{"compound": "C7H16ClNO4", "space_group": "P21", "method": "r²SCAN+rVV10", "calculated Eg [eV]": 6.06}